orthorhombic Ga2O5Sr2 in Pbca | r2SCAN meta-GGA | magnetic moment 0.0 μ_B/atom
hexagonal MoNiTc6 in P-6m2 | r2SCAN meta-GGA | magnetic moment 0.0 μ_B/atom
monoclinic O8SrTa2Th in C2 | r2SCAN meta-GGA | magnetic moment 0.0 μ_B/atom
HfTaMn3Co5Sb5 in Imm2 | r2SCAN meta-GGA (remark: the magnetic order is undecided) | magnetic moment 0.7 μ_B/atom
V2Co3Sn2 in P-4m2 | r2SCAN meta-GGA | magnetic moment 0.4 μ_B/atom
orthorhombic Si2V in Ccce | r2SCAN meta-GGA | magnetic moment 0.0 μ_B/atom
orthorhombic LaO14P5 in Pmna | r2SCAN meta-GGA | magnetic moment 0.0 μ_B/atom
tetragonal Br2CdSe2Zn2 in P-4m2 | r2SCAN meta-GGA | magnetic moment 0.0 μ_B/atom